trigonal MoSeTe (No. 156), P3m1 order with 14% unlike pairs by rev-vdW-DF2 => ΔE vs. P-6m2 order -3.272 meV per atom
orthorhombic TaNbC2 (No. 25) by LDA (remark: doubtful: it includes the strain energy of another functional's geometry) => ΔE vs. P-6m2 order 0.051 meV per atom
orthorhombic HfNbN2 (No. 51) by PW91 (remark: doubtful: it includes the strain energy of another functional's geometry) => ΔE vs. P-6m2 order -10.32 meV per atom
trigonal WSSe (No. 156) by GFN1-xTB (tight binding) => ΔE vs. P-6m2 order 3.382 meV per atom
NiCu (Fdd2) by PBE (remark: doubtful: it includes the strain energy of another functional's geometry) => ΔE vs. P-6m2 order 14.76 meV per atom
trigonal Mo2SSe3 (No. 156) by PET-OMAD-S (machine-learned potential) (remark: doubtful: it includes the strain energy of another functional's geometry) => ΔE vs. P-6m2 order -2.543 meV per atom
hexagonal WMo2N3 (No. 194) by PBE (remark: doubtful: it includes the strain energy of another functional's geometry) => ΔE vs. P-6m2 order -2.326 meV per atom
hexagonal LaIr3GeSi (No. 191) by r²SCAN (remark: doubtful: it includes the strain energy of another functional's geometry) => ΔE vs. P-6m2 order -10.09 meV per atom